Simulation summary

- PdHfSi (space group Pnma): DFT-r2SCAN formation energy -0.99 eV/atom
- InSb<sub>3</sub>Se<sub>3</sub>Te<sub>3</sub> (space group Pm): r2SCAN+rVV10 volume 29.7 Å³/atom
- Pb3ZnS3Se (space group P3m1): M06-SX computed smallest direct gap 2.193 eV
- Sr<sub>4</sub>SeTe<sub>2</sub>S (space group Cmmm): DFT-PBEsol mean electron effective mass 0.33 m_e